Calculated properties

Compound & Functional & Remark & Acceptor level [eV] \\
\hline
CuScO2 with Mg impurities at 10^17.5 cm⁻³, obtained under growth conditions of T = 1100 °C, anion share 0.8 and Cu share 1 & VASP (PBEsol with hybrid band edges) & - & 0.256 \\
GeO2, doped with 10^15 cm⁻³ Ga, grown at 1100 °C with anion share 1 and 10^0 bar of hydrogen, annealed at 1100 °C & VASP (PBEsol with hybrid band edges) & hydrogen from H2 or its compound with the anion, whichever gives it the lower chemical potential & 0.178 \\
AlAs with 45% GaAs, doped with 10^18.5 cm⁻³ Be, grown at 700 °C with anion share 0.5 & HSE (33% exact exchange) with Kumagai-Oba correction & - & 0.0432 \\
cubic GaN doped with magnesium to a concentration of 10^15.2 cm⁻³ and annealed at 800 °C after growth at 960 °C, anion share 1 and a hydrogen pressure of 10^−1 bar & VASP (PBEsol with hybrid band edges) & hydrogen from H2 or its compound with the anion, whichever gives it the lower chemical potential & 0.127 \\
WS2–MoS2 alloy (25% MoS2) doped with Nb to 10^20.5 cm⁻³ and grown at 1100 °C at anion share 0.85 & HSE06 with charged-cell correction & - & 0.175 \\
10^16.9 cm⁻³ Ag-doped ZnTe from growth at 620 °C and anion share 1 & HSE (33% exact exchange) with PBEsol spin-orbit shift & - & 0.0865 \\
4H-SiC:Al ([Al] = 10^18.8 cm⁻³, growth temperature 1800 °C, anion share 1) & HSE06 with charged-cell correction & - & 0.213 \\
ZnO, doped with 10^17 cm⁻³ Na, grown at 1000 °C with anion share 1 and 10^0 bar of hydrogen, annealed at 900 °C & HSE (33% exact exchange) with charged-cell correction & hydrogen from H2 or its compound with the anion, whichever gives it the lower chemical potential & 0.508 \\